Calculated properties

Task: estimate the DFT-r2SCAN result for a Fe-on-Si substitution in 4H-SiC (4H polytype, hexagonal (h) Si site, neutral).
Answer: Fe displacement from the ideal lattice site 0.01 Å

Q: What does DFT-r2SCAN give for an O vacancy near the interface of amorphous Al2O3 on amorphous InGaZnO4 (1.5 Å into the amorphous InGaZnO4 from interface 1, total charge +2, reaction: H in the O vacancy + H on a nearby anion → the vacancy + H2) (remark: one path at one site in one model; the products have a lower arrangement; not checked against measurements)?
A: The activation energy of the reverse reaction is 0.14 eV and the reaction energy (negative = exothermic) is 1.19 eV.

Task: estimate the DFT-r2SCAN result for the Al3V(101) surface Al vacancy (D022, Al-terminated) (ideal cut, lowest-energy termination) (remark: this method missed its lab check on pure metals' adatoms; a lower form of the defect may exist; uses lower magnetic states in which it wasn't relaxed; this ideal face wouldn't be stable in equilibrium).
Answer: migration barrier along [010] 0.62 eV, activation energy Q for [010] diffusion, formation plus migration, at exact stoichiometry and 300 °C 0.94 eV, migration barrier across [010] 0.93 eV and E_f + E_m, diffusion ⊥ [010], stoichiometric, 300 °C 1.25 eV

Q: What does HSE06 on r2SCAN geometries give for an O atom (bonded to 1 In, 1 Ga and 1 Zn; to 2 In, 1 Ga and 1 Zn without the defect; 2.33 Å from the defect) at an O vacancy holding two H (charge +2; as one H on metal and a hydroxyl; the missing O was bonded to 2 In and 2 Zn; nearest metals Zn at 1.7 Å, Zn at 1.9 Å, In at 2.9 Å, In at 3.4 Å and Ga at 3.5 Å) in InGaZnO4 (amorphous, quench rate = 270 K/ps) (remark: such values missed their lab check; a learned potential made the glass; includes a lasting rearrangement of the glass)?
A: The C_Q (e²qQ/h) of ¹⁷O is 4.13 MHz.

Q: What does DFT-r2SCAN give for Ti vacancy in TiSi2 (Fddd) (with a the shortest axis and c the longest) (remark: this method missed its lab check on diffusion in compounds)?
A: The E_f,eff (300 °C, stoichiometric composition) is 2.61 eV.

Task: estimate the B2GP-PLYP-D3(BJ)//ωB97X-D3(BJ) result for the gas-phase ion-pair formation e⁻ + GeMe3(vinyl) → GeMe2(vinyl)⁺ + CH3⁻ + e⁻ (remark: not checked against measurements).
Answer: thermochemical threshold at 0 K 9.55 eV

Q: What does DFT-r2SCAN give for layered hexagonal (held flat) Al0.67Sc0.33N with Gd on 16.7% of the cation sites (stress-free, one quasi-random Al24Sc16Gd8N48 cell) (remark: not checked against measurements)?
A: The lattice constant a is 3.548 Å and the lattice constant c is 4.532 Å.

Q: What does transition-state theory on HSE06-D3(BJ)//r2SCAN+rVV10 give for tetrakis(dimethylamido)hafnium adsorbed on a-Si3N4 surface bearing 4.3 NH2 groups and 4.3 NH groups per nm² (1.16 nm² cell) (remark: not checked against measurements; one patch of a glass that a learned potential made; the adsorbed molecule has a nearly broken bond; the slab has a lower form)?
A: The k_B T² d ln k_des/dT for molecular desorption at 250 °C is 1.19 eV, the log10 k_des (k_des in s⁻¹) for desorption of the intact molecule at 150 °C is 9.3 and the log10 k_des (k_des in s⁻¹) for desorption of the intact molecule at 250 °C is 12.1.

Q: What does rev-vdW-DF2 give for adsorbed CH2C(C)N on silicon-terminated MoSi2(10-11) (hexagonal polymorph) (remark: this method missed its lab check)?
A: The ΔE_form with CH4, NH3 and H2 gases as the energy reference is 3.55 eV.

Q: What does DD-r2SCAN + one-dimensional multiphonon theory with HSE06 coupling give for a substitutional F atom in diamond (C) (net spin 2 μB at charge -1 and 1 μB at charge -2) (remark: from an extrapolated curve; such values missed their lab check badly, and real capture can be far faster)?
A: The electron capture cross-section σ_n at 300 K via direct multiphonon emission, defect charge q = -1 before capture is 3.2e-19 cm².

Q: What does r2SCAN+rVV10 on rescaled r2SCAN geometries give for H trapped at a vacancy of Ti in Ti2CN (I41/amd) (H next to 1 C) (remark: not checked against measurements)?
A: The interstitial H–vacancy binding energy without zero-point correction (positive = attractive) is 1.95 eV and the H–vacancy binding energy (relative to interstitial H, positive for attraction, with r2SCAN ZPE correction) is 2.01 eV.

Task: estimate the r2SCAN+rVV10 result for NH2 adsorbed on α-quartz SiO2(0001) with 9.7 geminal silanols per nm² (coverage 0.70 per nm², intact) (remark: this method missed its lab check).
Answer: energy of adsorption, negative when adsorption is favorable -0.44 eV